Calculated properties

| Formula | Symmetry | System | Theory | Remark | Calculated smallest direct gap [eV] | measured |
|---|---|---|---|---|---|---|
| BaHCl | P4/nmm | (100)-oriented surface, d$_{slab}$ = 6.5 Å | GGA-PBE | - | 3.480 | - |
| ZnTe | P6$_4$22 | (11$\bar{2}$0)-oriented surface, d$_{slab}$ = 7.8 Å | HSE06 hybrid DFT | - | 1.336 | bulk ZnTe (sphalerite, F-43m): band gap 2.2 eV |
| monoclinic Ga$_2$O$_3$ | - | (100)-oriented surface, d$_{slab}$ = 11.9 Å | optB88-vdW | - | 2.167 | bulk Ga2O3 (β, C2/m): smallest direct gap 4.9 eV (ARPES) |
| lonsdaleite Ge | - | (10$\bar{1}$0)-oriented surface, H-capped slab of thickness 6.9 Å | WC | - | 1.134 | - |
| BaCP$_2$ | R$\bar{3}$m | (10$\bar{1}$0)-oriented surface, d$_{slab}$ = 9.0 Å | LAK | - | 1.220 | - |
| BaMgSi | P4/nmm | (100)-oriented surface, d$_{slab}$ = 6.9 Å | r2SCAN meta-GGA | doubtful: the gap is so narrow that the bands may be crossed or inverted | 0.112 | - |
| Rb2CaH4 | - | (001) film, about 15 Å thick, with Br for the outermost H | HSE06 hybrid DFT | - | 5.023 | - |
| PbSn$_4$Se$_5$ | I4/mmm | (110)-oriented surface, d$_{slab}$ = 12.0 Å | r2SCAN+rVV10 | - | 0.606 | - |